Calculated properties

Compound	Space group	System	Functional	E<sub>surf</sub> [J/m²]
Sc<sub>2</sub>NiGa<sub>8</sub>	#123	(113) face, nonmagnetic calculation	r²SCAN	0.96
Ge<sub>3</sub>Te<sub>2</sub>Se	#156	(10-13) face	r2SCAN+rVV10	0.38
half-Heusler lithium zinc antimonide	-	(331) face	r²SCAN	0.43
MnCoAl<sub>5</sub>	#63	(130) face	r²SCAN	1.50